Computed values

GaBa<sub>2</sub>SbO<sub>6</sub> in No. 225; DFT-LDA; lowest zone-centre optic mode frequency (negative when imaginary): 134.0 cm^-1
MgAsSe2Br in C2/m; r2SCAN meta-GGA; density ρ: 4.408 g cm⁻³; mean nearest-neighbour distance: 2.527 Å; cell parameter a: 13.20 Å; lattice constant b: 3.802 Å; c: 10.12 Å; angle β between the conventional lattice vectors a and c: 90.02 °
AlBN2 in Cm, +0.75% biaxial strain in the (001) plane; DSH; calculated minimum vertical band gap: 5.510 eV
Mn<sub>8</sub>N in No. 225; MACE-MPA-0 (machine-learned potential); isotropic aggregate V<sub>P</sub>: 5.567 km s⁻¹; transverse acoustic velocity v<sub>T</sub> in polycrystalline form: 2.837 km s⁻¹; θ<sub>D</sub>^el: 428.6 K
PtN<sub>2</sub>O<sub>2</sub> in No. 166, under biaxial strain of +3% in the (0001) plane; rev-vdW-DF2; average volume per atom: 14.2 Å³ per atom
ZnLuIn in No. 189; SevenNet-l3i5 (machine-learned potential); formation energy from the elements: -0.40 eV/atom
Y<sub>2</sub>Mg<sub>3</sub>O<sub>6</sub> in No. 160; DFT (PBEsol) (remark: without LO-TO splitting); highest phonon wavenumber at q = 0 (without LO–TO splitting): 689 cm^-1
CaIn2Se4 in I422; r2SCAN+D3(BJ) (remark: without LO-TO splitting); highest phonon wavenumber at q = 0 (without LO–TO splitting): 252 cm^-1
FeMn<sub>5</sub> in No. 65; DFT (PBEsol) (remark: doubtful); net spin moment: 0.04 μB/atom
SnPdAg<sub>2</sub>Mg<sub>2</sub> in No. 8; PET-MAD-S 1.6 (machine-learned potential); average volume per atom: 17.8 Å³ per atom
3R-gallium(II) selenide, uniaxially strained by +2% along [1-100], zero transverse strain; SevenNet-l3i5+D3(BJ) (machine-learned potential) (remark: without LO-TO splitting); highest phonon wavenumber at q = 0 (without LO–TO splitting): 281 cm^-1; vs observed: unstrained GaSe (γ, R3m): highest zone-centre phonon = 307.4 cm⁻¹ (single crystal, 298 K, A1 mode, Raman scattering)
ScAuAg in I4mm, +2% uniaxial strain along [110]; r2SCAN meta-GGA; avg. transverse strain ε<sub>T</sub>: -0.374 %
tungsten digermanide in No. 139, -0.75% [100] uniaxial strain; DFT (PBEsol); lowest zone-centre optic mode frequency (negative when imaginary): 173.1 cm^-1
CsKBe2Br6 in Cm, +0.75% biaxial strain in the (100) plane; mBEEF; average volume per atom: 34.1 Å³ per atom
Mg2In in I4/mmm; optB88-vdW (remark: doubtful); electronic density of states near the Fermi level (within about 0.2 eV): 0.388 states/eV per atom
ordered Sn<sub>0.5</sub>Si<sub>0.125</sub>Ge<sub>0.375</sub> in No. 8; r2SCAN+rVV10; average volume per atom: 28.0 Å³ per atom